Computed values

WMo3N4 in P-3m1, +2% biaxial strain in the (0001) plane, other dimensions held | DFT-PBEsol | density of states within about 0.2 eV of the Fermi level: 0.389 states/eV per atom | energy relative to the unstrained cell: 21.70 meV/atom | mean in-plane stress, positive in tension: 16.31 GPa
C$_2$Ge$_2$PbSi$_3$ in P3m1, fixed SnSi$_3$C$_2$Ge$_2$ cell | DFT-PBEsol | density of states within about 0.2 eV of the Fermi level: 0.221 states/eV per atom
rock-salt VH in Fm-3m | DFT (r2SCAN) | density of states within about 0.2 eV of the Fermi level: 0.766 states/eV per atom | mean Fermi velocity: 2.866 10⁵ m/s
rock-salt LaSb in Fm-3m, -1% biaxial strain in the (001) plane | rSCAN (remark: doubtful) | density of states within about 0.2 eV of the Fermi level: 0.088 states/eV per atom
Al$_3$Cu$_2$Ir in Fmm2, 3 GPa | revPBE | density of states within about 0.2 eV of the Fermi level: 0.337 states/eV per atom
CoGeNiSi in Pm, -0.8% uniaxial deformation along [100] | DFT-PBE | density of states within about 0.2 eV of the Fermi level: 0.351 states/eV per atom | energy relative to the unstrained cell: 0.237 meV/atom | uniaxial stress, positive in tension: -0.714 GPa
NiSi$_4$Ti$_3$ in Pm, +2.25% (001) biaxial strain, out-of-plane dimension fixed | AM05 | density of states within about 0.2 eV of the Fermi level: 0.511 states/eV per atom
Fe$_3$Pt in P4/mmm | DFT (r2SCAN) | density of states within about 0.2 eV of the Fermi level: 0.677 states/eV per atom | mean Fermi velocity: 3.265 10⁵ m/s | spin polarisation near the Fermi level: -64.47 % | largest spin moment on one atom: 3.056 μB [expt.: Fe3Pt (ordered fcc, Pm-3m): ordered moment 2.7 μB (for Fe)]